Computed values

amorphous InGaZnO4, O atom (bonded to 3 In; 2.92 Å from the defect) at interstitial H (charge +1; as a hydroxyl; nearest metals Ga at 2.5 Å, In at 2.7 Å, In at 2.8 Å, Ga at 3.1 Å and In at 3.1 Å) by LAK on r²SCAN geometries (remark: such values missed their lab check; a learned potential made the glass) => C_Q(¹⁷O) 5.07 MHz